First-principles data

ωB97M-V/SMD//B3LYP-D4 predicts that the first transition state in aqueous cleavage of the Si-N bond of Si(CH₂SiH₃)(OH)₂-NHSiH₃ (cluster model of SiCN) by OH⁻ with N(CH₃)₄⁺ (3 further explicit waters, etchant at 1 mol/L, its parts already together, associative path; at this point: Si-O forms) has a WBI(Si–N_leaving) of 0.77, a q_IAO(central Si) of 1.74 e, an IAO atomic charge on the departing N atom of -1.18 e and a forming-bond Si–O Wiberg index of 0.18.

r2SCAN+rVV10 gives the reaction O-ZnMe* + H → O-Zn* + CH4 (ligand's removal by a hydrogen atom; following O-H* + ZnMe2 → O-ZnMe* + CH4; the grafted Zn is bonded to one O of the surface) on hydroxylated α-cristobalite SiO₂(101) with 4.9 single silanols per nm² (1.63 nm² cell) a Bader charge of the reacting Zn atom at the transition state of 0.92 e, a Bader charge of the reacting C atom at the transition state of -0.34 e and a Bader charge of the reacting H atom at the transition state of -0.07 e.

r2SCAN on HSE06 geometries gives the (Li(Ga) + Zn(Ga)) complex in beta-gallia (charge 0, spin 1/2, on the Ga site with 4 O at a mean 1.84 Å and the Ga site with 4 O at a mean 1.84 Å, about C1 symmetry, nucleus: O with 2 Ga at 1.85 to 1.96 Å and 1 Zn at 1.94 Å, 2.28 Å from the atom with the most spin) a ¹⁷O CQ of 2.07 MHz and a ∫(ρ↑ − ρ↓) dV over the atom's Voronoi cell of 0.336 electrons.

r²SCAN predicts that the As(O) defect in α-aluminium oxide (net spin 0 μB at charge +1 and 1 μB at charge 0) (remark: a lower electronic state was found; such energies were too low in their lab check) has a vertical emission energy for radiative capture of an electron by the defect in charge state +1 of 1.76 eV, an E_abs for electron photoemission to the conduction band from q = 0 (vertical) of 5.70 eV, a vertical luminescence energy for valence-band hole capture, initial defect charge 0 of 1.45 eV and an optical ionization energy (vertical) for hole detrapping from charge +1 of 5.39 eV.

r²SCAN gives the recoil ejection of Br from the surface of a-InGaZnO₄ dosed with 3.4 HBr per nm², starting from the bare surface (kick along the outward normal to the Br atom, which has 1 Br-In bond to the surface and is outermost, 1.16 nm² cell at 0 K) (remark: a learned potential made the glass; on a coarse k-mesh that may miss the band edges) a computed Eg (slab, before recoil) of 2.19 eV.

LAK on r2SCAN geometries gives an O atom (bonded to 1 In, 1 Ga and 2 Zn; to 1 In and 3 Zn without the defect; 3.45 Å from the defect) at an O vacancy holding two H (charge 0; as two H on metals; the missing O was bonded to 4 Zn; nearest metals Zn at 1.9 Å, Zn at 1.9 Å, Zn at 1.9 Å, Zn at 2.2 Å and Ga at 3.5 Å) in amorphous InGaZnO_x (In/Ga/Zn molar ratio 5/1/6) (remark: such values missed their lab check; a learned potential made the glass) a ¹⁷O quadrupolar coupling constant C_Q of 2.29 MHz.

optB88-vdW//rev-vdW-DF2 predicts that the decomposition of the SiH adsorbate to H and Si adatoms on platinum (111) (remark: not checked against measurements) has a reaction energy E_rxn, non-interacting separate adsorbates of 0.04 eV.

GGA-PBEsol gives intergranular diffusion of Ga along the Σ5 (210)[001] symmetrical tilt boundary in fcc Cu (remark: the same calculation in r2SCAN missed its lab check) an excess energy of Ga on a substitutional site over the most favorable Ga configuration there of 0.00 eV, an energy of the Ga_Cu–V_Cu pair relative to the most stable Ga state there of 0.28 eV and an interstitial or interstitialcy Ga defect energy, with the most stable Ga state there as zero of 0.30 eV.